First-principles data

Formula, Symmetry, System, Theory, Remark, Result, experimental value
cubic Al4SbAs3, "P-43m, cubic", "(001) plane strained biaxially by +1.5%, remaining dimensions unchanged", HSE06@PBE, -, theoretical band gap 1.26 eV, -
tetragonal YAg2GaH8, "I-4, tetragonal", -, LDA, doubtful: it includes the strain energy of another functional's geometry, formation energy -0.08 eV per atom, -
monoclinic LaTaO4, "P2/c, monoclinic", -1% [001] uniaxial strain, r²SCAN, -, theoretical minimum direct energy gap 4.691 eV, -
tetragonal perovskite SrRuO3, "I4/mcm, tetragonal", "+3% uniaxial deformation along [110], cell otherwise fixed", GGA-PBE, -, total magnetic moment per atom 0.38 μB/atom, "unstrained SrRuO3 (perovskite): saturation moment per atom = 0.32 μB (approximate, ground state)"